Simulation summary

DFT-HSE06 run on CaAuZn2Ga (space group Fmm2) finished: computed bandgap = 0.00 eV
PBEsol+DMFT run on Mn2FeGe (space group F-43m), (110) face, 6.0 Å film finished: computed bandgap = 0.00 eV
optB88-vdW run on Nb5In (space group P4/mmm) finished: computed bandgap = 0.00 eV
DFT-HSE06 run on In4PAsSb2 (space group P3m1), (11-20) face, 4.4 Å film finished: computed bandgap = 2.23 eV
DFT-HSE06 run on LuLaO2 (space group R-3m), (11-20) surface, 5.1 Å film finished: computed bandgap = 0.00 eV
DFT-HSE06 run on Co3Ni2Ag3 (space group Cmmm) finished: computed bandgap = 0.00 eV
DFT-r2SCAN run on AlNbO4 (space group P2/c), (001) face, 12.2 Å film finished: computed bandgap = 3.19 eV
DFT-HSE06 run on Ga3PAs2 (space group C2221), (110) face, 5.3 Å film (remark: doubtful: the cells may differ in a second way, such as a distortion that only some of them made, so their differences needn't come from the stated change) finished: computed bandgap = 1.87 eV
DFT-r2SCAN run on K5AuP2 (space group R-3m), (11-20) surface, 11.1 Å film finished: computed bandgap = 0.42 eV
DFT-HSE06 run on SrCa2P2 (space group P-3m1) finished: computed bandgap = 2.36 eV
DFT-HSE06 run on Ta11Ru (space group Immm) finished: computed bandgap = 0.00 eV
PBEsol+DMFT run on ZrFeRhGa (space group F-43m), (110) surface, 4.3 Å film finished: computed bandgap = 0.00 eV
HISS+SOC run on Ba2PN3 (space group P-1), (001) surface, 12.5 Å film finished: computed bandgap = 3.18 eV
DFT-HSE06 run on ScNiCu (space group I4mm) finished: computed bandgap = 0.00 eV
DFT-HSE06 run on Mn5Fe2Ni3 (space group P4/mmm) finished: computed bandgap = 0.00 eV
DFT-HSE06 run on Y4Ni2Ru2Ga (space group Cm) finished: computed bandgap = 0.00 eV